Simulation summary

Within G0W0@r2SCAN, with spin-orbit coupling where it matters, at 300 K, orthorhombic SnCaSr (Pnma, No. 62) is found to have a m*_DOS (holes, G0W0) of 0.79 m0. Within G0W0@r2SCAN, with spin-orbit coupling where it matters, at 300 K, monoclinic Ba5Si8O21 (C2/c, No. 15) (start: r²SCAN, carriers: holes) is found to have a m*_DOS (holes, G0W0) of 14.47 m0. Within G0W0@r2SCAN, with spin-orbit coupling where it matters, at 300 K, BiScO3 (C2/c) is found to have a m*_DOS (holes, G0W0) of 4.74 m0. Within G0W0@r2SCAN, with spin-orbit coupling where it matters, at 300 K, tetragonal Ga4GeSb2Te (I-42m, No. 121) is found to have a m*_DOS (holes, G0W0) of 0.28 m0. Within G0W0@r2SCAN, with spin-orbit coupling where it matters, at 300 K, CaMg2Bi2 (P-3m1) is found to have a m*_DOS (holes, G0W0) of 0.26 m0. Within G0W0@r2SCAN, with spin-orbit coupling where it matters, at 300 K, tetragonal Ga2SbP (I-42d, No. 122) is found to have a m*_DOS (holes, G0W0) of 0.37 m0.